At the r²SCAN on r²SCAN+rVV10 geometries level, the reaction Ca-O + NH3 → Ca-NH2 + H-O of one molecule with one Ca-O bond in amorphous CaMgSi2O6 (at one 2.36 Å bond picked as typical, with the attacked Ca bonded to 6 O, and the leaving O to 1 Si, 1 Mg and 1 Ca at angles of 104° and 129° to the bond) (remark: barely checked against measurements; a learned potential made the glass; other bonds change too; probably about 0.2 eV too low, to judge by coupled cluster on molecules; the search is unsure in glasses with a metal; includes the molecule's move from another atom, where it may react more easily; the attacked bond doesn't fully break) shows an activation barrier (from the molecule's lowest state beside the bond) of 2.43 eV. According to HSE06-D3(BJ)//r²SCAN+rVV10, the reaction Cl(g) + H* → HCl(g) (abstraction by a radical) at a surface Si atom on 4H-SiC (11-20) surface with all dangling bonds capped by H (surface supercell of 1.07 nm²) (remark: r2SCAN+rVV10 missed its lab check on barriers; a barrierless path may exist; a lower path may exist; other bonds change too) has an activation barrier (from the start of the path) of 0.43 eV, a transition-state energy (relative to the separated reactants) of -0.43 eV, a reverse barrier (from the adsorbed products) of 0.63 eV and an overall barrier (largest rise from any state to a later one, desorption included) of 0.45 eV. According to HSE06-D3(BJ)//r²SCAN+rVV10, the etch step (*Ge)3Ge• + BCl3(g) → (*Ge)3GeCl + BCl2(g) (the dangling bond taking Cl from BCl3) on Ge(111), with one H on each top Ge atom (1.25 nm² cell) (remark: this method missed its lab check on barriers; a lower path may exist; a state is metallic, and so sensitive to the k-mesh; its electronic state is in doubt; no saddle was found; semilocal DFT tends to lower or remove radicals' barriers) has an activation barrier (from the adsorbed state) of 1.85 eV and an overall barrier (largest rise from any state to a later one, desorption included) of 1.85 eV. According to r²SCAN+rVV10, the reaction N-H* + N-Sn(NMe2)3* → (N)2Sn(NMe2)2* + HNMe2 (later ligand exchange; following N-H* + Sn(NMe2)4 → N-Sn(NMe2)3* + HNMe2; the grafted Sn is bonded to one NH of the surface) on β-Si3N4(0001) functionalized with 6.0 NH2 and 6.0 NH per square nanometer (simulation cell of area 1.50 nm²) (remark: this method missed its lab check on barriers; may be largely strain) has an activation barrier of 1.15 eV and a reverse barrier (from the adsorbed products) of 0.91 eV. At the rev-vdW-DF2//r²SCAN+rVV10 level, the reaction O-H* + O-InCl2* → (O)2InCl* + HCl (later ligand exchange; following O-H* + InCl3 → O-InCl2* + HCl; the grafted In is bonded to one O and one OH of the surface) on bixbyite In2O3(111) ALD starting surface with 3.4 bridging hydroxyls (OH) per nm² (surface supercell of 1.78 nm²) (remark: r2SCAN+rVV10 missed its lab check on barriers) shows an activation barrier of 2.14 eV, a reverse barrier (largest rise from a minimum to a saddle) of 0.11 eV and an overall barrier (largest rise from any state to a later one, desorption included) of 2.43 eV. According to ωB97M-V//r²SCAN+rVV10 with a CCSD(T) cluster correction, the reaction H(g) + NH2* → NH* + H2(g) (abstraction by a radical) at a surface C atom on diamond(001)-2x1, H-covered except at the site (adjacent C-H group, surface supercell of 1.01 nm²) (remark: r2SCAN+rVV10 missed its lab check on barriers) has an activation barrier (from the adsorbed state) of 0.48 eV, a transition-state energy (relative to the separated reactants) of 0.49 eV, a reverse barrier (from the adsorbed products) of 0.72 eV and an overall barrier (largest rise from any state to a later one, desorption included) of 0.49 eV. At the r²SCAN+rVV10 level, the etch step (*Ge)(*Si)(*SiI)GeI → (*Ge)(*Si)GeI2 + *Si (I moving from its neighbour; once the site has reacted with 1 I2) on adsorbate-free Si0.5Ge0.5(100)-p(2×2) (buckled dimers) (in-plane cell area of 1.22 nm²) (remark: this method missed its lab check on barriers; a higher saddle may lie on the way; one random arrangement of the alloy; other bonds change too; the saddle covers only a later part of the step) shows an activation barrier of 0.40 eV. According to RPBE//r²SCAN+rVV10, the ligand transfer F* + GaCl3 → Cl* + GaFCl2, which hands Cl to a top Hf atom (originally bonded to 5 F and 1 O) on amorphous HfO2 with 6.7 F per nm² (1.19 nm² cell) (remark: r2SCAN+rVV10 missed its lab check on barriers; a higher saddle may lie on the way; a lower path may exist; one patch of a glass that a learned potential made; the barrier may be largely the molecule's release from another site; the surface is metastable, as it has a lower form) has an activation barrier (from the adsorbed state) of 0.81 eV, a transition-state energy (relative to the separated reactants) of 0.55 eV and a reverse barrier (from the adsorbed products) of 0.44 eV. According to HSE06-D3(BJ)//r²SCAN+rVV10, the etch step CH2F2(g) → CH2F (on 1 O and 1 Sr) + F (on 2 Sr), with the surface's Ti-O and Sr-O parted (CH2F2 breaking its C-F bond) on clean SrO-terminated (001) surface of tetragonal SrTiO3 (cell area 1.21 nm²) (remark: not checked against measurements) has an activation barrier (from the adsorbed state) of 2.16 eV, a transition-state energy (relative to the separated reactants) of 1.63 eV and a reverse barrier of 3.96 eV. According to r²SCAN+rVV10, the reaction WCl4* → WCl3* + Cl* (further dissociation; following WCl5 → WCl4* + Cl*; the grafted W is bonded to four Co of the surface) on uncovered Co(0001) surface (surface supercell of 0.84 nm²) (remark: not checked against measurements) has an activation barrier of 0.30 eV and a reverse barrier (from an intermediate) of 0.42 eV. At the HSE06-D3(BJ)//r²SCAN+rVV10 level, the etch step (*O)SiF3 + Cl(g) → *O• + SiClF3(g) (Cl• breaking the last Si-O back bond, from the Si side; once the site has reacted with 2 HF) on (101) surface of α-cristobalite SiO2 with 4.9 F/nm² (cell area 1.63 nm²) (remark: this method missed its lab check on barriers; semilocal DFT tends to lower or remove radicals' barriers) shows an activation barrier (from the adsorbed state) of 1.66 eV, a reverse barrier (from the adsorbed products) of 0.51 eV and an overall barrier (largest rise from any state to a later one, desorption included) of 1.66 eV. At the rev-vdW-DF2//r²SCAN+rVV10 level, the reaction Te(C2H5)2(g) → TeC2H5* + C2H5* (dissociative adsorption; TeC2H5 goes to the In atom and C2H5 to the As atom) at two bonded surface atoms (bare In and bare As) on clean InAs(110) (1.57 nm² cell) (remark: r2SCAN+rVV10 missed its lab check on barriers) shows an activation barrier (from the adsorbed state) of 1.68 eV, a transition-state energy (relative to the separated reactants) of 0.48 eV and a reverse barrier of 1.81 eV.